Computed values

Compound; Symmetry; Case; Functional; Remark; Density of states within about 0.4 eV of the Fermi level [states/eV per atom]
cubic InPd3; Pm-3m, cubic; copper dopant on an indium site (Cu_In), 12.5% Cu; HSE12s; -; 0.533
monoclinic SbS; Cm, monoclinic; -; r2SCAN+D3(BJ); doubtful; 0.117